cubic Li2MgPb (space group Fm-3m, No. 225) / PBEsol + Boltzmann transport with electron-phonon scattering (remark: the same calculation in r2SCAN missed its lab check) / intrinsic (phonon-limited) resistivity ρ at 295 K: 17.6 μΩ-cm / electron mean free path at 295 K, ρλ/ρ_ph: 10.1 nm
B19 MoIr (space group Pmma) / r2SCAN + Boltzmann transport (remark: this method missed its lab check; the phonons aren't converged) / phonon-limited electrical resistivity along a at 295 K: 11.2 μΩ-cm / b-axis phonon-limited resistivity at 295 K: 11.3 μΩ-cm / c-axis phonon-limited resistivity at 295 K: 11.3 μΩ-cm / direction-averaged phonon-limited resistivity at 295 K: 11.3 μΩ-cm
tetragonal Pt2CuIn (space group P4/mmm, No. 123) / PBEsol + Boltzmann transport (remark: the same calculation in r2SCAN missed its lab check) / phonon-limited electrical resistivity along a at 295 K: 8.82 μΩ-cm / c-axis phonon-limited resistivity at 295 K: 5.37 μΩ-cm / direction-averaged phonon-limited resistivity at 295 K: 7.26 μΩ-cm
δ-Pd2Al3 / PBEsol + Boltzmann transport (remark: the same calculation in r2SCAN missed its lab check) / phonon-limited electrical resistivity along a at 295 K: 5.67 μΩ-cm / c-axis phonon-limited resistivity at 295 K: 7.64 μΩ-cm / direction-averaged phonon-limited resistivity at 295 K: 6.20 μΩ-cm
AlB2-type VB2 (space group P6/mmm, No. 191) / RPBE + Boltzmann transport (remark: the same calculation in r2SCAN missed its lab check) / phonon-limited electrical resistivity along a at 295 K: 9.57 μΩ-cm / c-axis phonon-limited resistivity at 295 K: 7.04 μΩ-cm / direction-averaged phonon-limited resistivity at 295 K: 8.55 μΩ-cm
hexagonal LaCu2 (space group P6/mmm, No. 191) / r2SCAN + Boltzmann transport (remark: this method missed its lab check) / phonon-limited electrical resistivity along a at 295 K: 16.4 μΩ-cm / c-axis phonon-limited resistivity at 295 K: 27.7 μΩ-cm / direction-averaged phonon-limited resistivity at 295 K: 19.0 μΩ-cm
OsAl (space group Pm-3m) / RPBE + Boltzmann transport (remark: the same calculation in r2SCAN missed its lab check) / intrinsic (phonon-limited) resistivity ρ at 295 K: 6.98 μΩ-cm / intrinsic (phonon-limited) resistivity ρ at 373 K: 8.98 μΩ-cm / intrinsic (phonon-limited) resistivity ρ at 673 K: 16.5 μΩ-cm
Ir2P (space group Fm-3m) / PBEsol + Boltzmann transport (remark: the same calculation in r2SCAN missed its lab check; the phonons aren't converged; the lattice has imaginary phonons at 295 K in one or more functionals) / intrinsic (phonon-limited) resistivity ρ at 295 K: 4.19 μΩ-cm / intrinsic (phonon-limited) resistivity ρ at 373 K: 5.43 μΩ-cm / intrinsic (phonon-limited) resistivity ρ at 673 K: 10.1 μΩ-cm
YRh2Si2 (space group I4/mmm) / r2SCAN + Boltzmann transport (remark: this method missed its lab check) / phonon-limited electrical resistivity along a at 295 K: 25.7 μΩ-cm / c-axis phonon-limited resistivity at 295 K: 11.9 μΩ-cm / direction-averaged phonon-limited resistivity at 295 K: 18.5 μΩ-cm
tetragonal ZrCo2Si2 (space group I4/mmm, No. 139) / r2SCAN + Boltzmann transport with electron-phonon scattering (remark: this method missed its lab check) / phonon-limited electrical resistivity along a at 295 K: 17.4 μΩ-cm / c-axis phonon-limited resistivity at 295 K: 7.42 μΩ-cm / phonon-limited electrical resistivity at 295 K from the direction-averaged conductivity: 12.0 μΩ-cm / electron mean free path at 295 K, ρλ/ρ_ph: 10.3 nm
cubic LiRuGa2 (space group Fm-3m, No. 225) / r2SCAN + Boltzmann transport (remark: this method missed its lab check) / intrinsic (phonon-limited) resistivity ρ at 295 K: 23.2 μΩ-cm / intrinsic (phonon-limited) resistivity ρ at 373 K: 29.5 μΩ-cm / intrinsic (phonon-limited) resistivity ρ at 673 K: 53.6 μΩ-cm
cubic LiPtGa2 (space group Fm-3m, No. 225) / PBEsol + Boltzmann transport (remark: the same calculation in r2SCAN missed its lab check) / intrinsic (phonon-limited) resistivity ρ at 295 K: 9.69 μΩ-cm / intrinsic (phonon-limited) resistivity ρ at 373 K: 12.4 μΩ-cm / intrinsic (phonon-limited) resistivity ρ at 673 K: 22.9 μΩ-cm
cubic MgCu4In (space group F-43m, No. 216) / r2SCAN + SOC + Boltzmann transport (remark: the same calculation in r2SCAN missed its lab check) / intrinsic (phonon-limited) resistivity ρ at 295 K: 8.88 μΩ-cm / intrinsic (phonon-limited) resistivity ρ at 373 K: 11.3 μΩ-cm / intrinsic (phonon-limited) resistivity ρ at 673 K: 20.4 μΩ-cm
cubic Cu2HfIn (space group Fm-3m, No. 225) / RPBE + Boltzmann transport (remark: the same calculation in r2SCAN missed its lab check) / intrinsic (phonon-limited) resistivity ρ at 295 K: 13.7 μΩ-cm / intrinsic (phonon-limited) resistivity ρ at 373 K: 17.4 μΩ-cm / intrinsic (phonon-limited) resistivity ρ at 673 K: 31.7 μΩ-cm
ZrIr (space group Cmcm) / r2SCAN + SOC + Boltzmann transport (remark: the same calculation in r2SCAN missed its lab check) / phonon-limited electrical resistivity along a at 295 K: 8.56 μΩ-cm / b-axis phonon-limited resistivity at 295 K: 55.6 μΩ-cm / c-axis phonon-limited resistivity at 295 K: 18.6 μΩ-cm / direction-averaged phonon-limited resistivity at 295 K: 15.9 μΩ-cm
C54 TiGe2 (space group Fddd, No. 70), lattice parameters a < b < c / r2SCAN + Boltzmann transport with electron-phonon scattering (remark: this method missed its lab check) / phonon-limited electrical resistivity along a at 295 K: 12.7 μΩ-cm / b-axis phonon-limited resistivity at 295 K: 15.3 μΩ-cm / c-axis phonon-limited resistivity at 295 K: 13.4 μΩ-cm / phonon-limited electrical resistivity at 295 K from the direction-averaged conductivity: 13.7 μΩ-cm / electron mean free path at 295 K, ρλ/ρ_ph: 10.4 nm
Hf2InC MAX phase / r2SCAN + Boltzmann transport with electron-phonon scattering (remark: this method missed its lab check) / phonon-limited electrical resistivity along a at 295 K: 9.02 μΩ-cm / c-axis phonon-limited resistivity at 295 K: 44.1 μΩ-cm / phonon-limited electrical resistivity at 295 K from the direction-averaged conductivity: 12.3 μΩ-cm / electron mean free path at 295 K, ρλ/ρ_ph: 16.2 nm
L12 ZrRh3 (space group Pm-3m) / PBEsol + Boltzmann transport with electron-phonon scattering (remark: the same calculation in r2SCAN missed its lab check) / intrinsic (phonon-limited) resistivity ρ at 295 K: 11.3 μΩ-cm / electron mean free path at 295 K, ρλ/ρ_ph: 6.26 nm
orthorhombic BaSn (space group Cmcm, No. 63), c < a < b setting / RPBE + Boltzmann transport with electron-phonon scattering (remark: the same calculation in r2SCAN missed its lab check) / phonon-limited electrical resistivity along a at 295 K: 59.3 μΩ-cm / b-axis phonon-limited resistivity at 295 K: 250 μΩ-cm / c-axis phonon-limited resistivity at 295 K: 36.4 μΩ-cm / phonon-limited electrical resistivity at 295 K from the direction-averaged conductivity: 62.0 μΩ-cm / electron mean free path at 295 K, ρλ/ρ_ph: 9.18 nm
delta′-NbN (space group P6_3/mmc, No. 194) / r2SCAN + Boltzmann transport with electron-phonon scattering (remark: this method missed its lab check) / phonon-limited electrical resistivity along a at 295 K: 19.0 μΩ-cm / c-axis phonon-limited resistivity at 295 K: 15.0 μΩ-cm / phonon-limited electrical resistivity at 295 K from the direction-averaged conductivity: 17.5 μΩ-cm / electron mean free path at 295 K, ρλ/ρ_ph: 14.4 nm
γ-TiCu / r2SCAN + Boltzmann transport with electron-phonon scattering (remark: this method missed its lab check) / phonon-limited electrical resistivity along a at 295 K: 16.3 μΩ-cm / c-axis phonon-limited resistivity at 295 K: 25.7 μΩ-cm / phonon-limited electrical resistivity at 295 K from the direction-averaged conductivity: 18.6 μΩ-cm / electron mean free path at 295 K, ρλ/ρ_ph: 6.07 nm
half-Heusler MgAuSn / PBEsol + Boltzmann transport (remark: the same calculation in r2SCAN missed its lab check) / intrinsic (phonon-limited) resistivity ρ at 295 K: 7.22 μΩ-cm / intrinsic (phonon-limited) resistivity ρ at 373 K: 9.25 μΩ-cm / intrinsic (phonon-limited) resistivity ρ at 673 K: 17.0 μΩ-cm
cubic LiIrAl2 (space group Fm-3m, No. 225) / r2SCAN + Boltzmann transport with electron-phonon scattering (remark: this method missed its lab check) / intrinsic (phonon-limited) resistivity ρ at 295 K: 9.72 μΩ-cm / electron mean free path at 295 K, ρλ/ρ_ph: 8.69 nm
Ti2InC MAX phase / r2SCAN + Boltzmann transport with electron-phonon scattering (remark: this method missed its lab check) / phonon-limited electrical resistivity along a at 295 K: 8.54 μΩ-cm / c-axis phonon-limited resistivity at 295 K: 41.9 μΩ-cm / phonon-limited electrical resistivity at 295 K from the direction-averaged conductivity: 11.6 μΩ-cm / electron mean free path at 295 K, ρλ/ρ_ph: 17.4 nm